Simulation summary

crystal & case & method & mean width of the phonons, as a share of their frequency, at 600 K by the Boltzmann equation in r2SCAN [%] \\
\hline
wurtzite CdSe & temperature: 600 & Boltzmann equation in r2SCAN+rVV10 & 7.01 \\